C54 TiGe2 in Fddd, +3% shear strain between [001] and [010]; PET-OMAD-S (machine-learned potential); E(ε) − E(0) 2.789 meV per atom; shear stress component 1.963 GPa
monoclinic Mo4S7Se in No. 8, +1.5% axial strain in the [010] direction; r2SCAN+D3(BJ); E(ε) − E(0) 2.466 meV per atom; uniaxial stress σ (positive in tension) 2.990 GPa
chalcopyrite CuInSe2 in No. 122, (001) biaxial strain, ε = +3%; SevenNet-l3i5 (machine-learned potential); E(ε) − E(0) 7.541 meV per atom; mean in-plane stress (negative in compression) 1.550 GPa
monoclinic MnNPV in No. 9, (001) biaxial strain, ε = -0.8%; MACE-MPA-0 (machine-learned potential); E(ε) − E(0) 0.674 meV per atom; mean in-plane stress (negative in compression) -1.166 GPa